Simulation summary

[r2SCAN] Ti3Ga2O in P4132, Hg substituting for Ga, 1 in 8: ΔE_sub = 1.2 eV
[PBEsol] Ag4Zn5Al in P4/mmm, (101) surface, 11.0 Å film: surface energy γ = 1.0 J/m^2